PET-MAD-S 1.6 (machine-learned potential) gives rhombohedral KMg4P3 (R-3m, #166) a frequency of the lowest Γ-point optical mode (negative values denote imaginary frequencies) of 94.38 cm-1.
PBEsol predicts that monoclinic SrMg4SO4 (C2/m, #12) has a G_Hill of 32.84 GPa, a Hill-averaged Young's modulus of 88.02 GPa, a highest Γ-point phonon frequency of the simulation cell of 506.9 cm-1, a Poisson's ratio (Voigt–Reuss–Hill average) of 0.340, an isotropic aggregate VP of 6.113 km/s and an aggregate shear-wave velocity VS of 3.008 km/s.
r2SCAN+D3(BJ) predicts that orthorhombic Zr3MoPt2Si3 (Amm2, #38) has a cell volume per atom of 16.3 Å³ per atom.
rVV10 gives tetragonal Mg4ZnSn (P4/mmm, #123) an E_form of -0.05 eV atom⁻¹.
HSE06 predicts that hexagonal LaPt2Ag3 (P6/mmm, #191) (remark: without LO-TO splitting) has a highest optical phonon frequency at Γ of 245 cm-1.
HSE06 predicts that orthorhombic Zr2Ag (Immm, #71) has an E_form of -0.11 eV atom⁻¹.
r2SCAN gives rhombohedral Li2Zn3Al (R-3m, #166) an out-of-plane (c-axis) ρλ product of 13.58 10⁻¹⁶ Ω m².
r2SCAN gives monoclinic BaCaAs12 (Pm, #6) a D_calc of 5.156 g/cm3, an average nearest-neighbor distance ⟨dNN⟩ of 2.583 Å, a unit cell dimension a of 6.738 Å, a lattice parameter b of 4.927 Å, a c lattice constant of 10.94 Å and an angle β between the conventional lattice vectors a and c of 107.3 degrees.
HSE06 predicts that orthorhombic Zn4SSe2Te (Pmm2, #25) has a unit cell dimension a of 4.070 Å, a lattice parameter b of 4.071 Å, a c lattice constant of 11.44 Å, a D_calc of 5.073 g/cm3 and an average nearest-neighbor distance ⟨dNN⟩ of 2.463 Å.
r2SCAN+SOC gives BaLa2Ag (P4mm) a density of states N(E) averaged over approximately EF ± 0.2 eV of 1.285 states/eV per atom and a mean magnitude of the group velocity on the Fermi surface of 2.701 10⁵ m/s.
LDA predicts that tetragonal Au2CuZn (P4/mmm, #123) (remark: doubtful) has a mean magnitude of the group velocity on the Fermi surface of 11.76 10⁵ m/s.
HSE06 predicts that monoclinic lutetium tantalate (P2/c, #13) has a frequency of the lowest Γ-point optical mode (negative values denote imaginary frequencies) of 84.43 cm-1.